[r2SCAN] Na2SnMg2Te4 (C2/m): mean distance from the Na site to its 8 nearest neighbours = 3.591 Å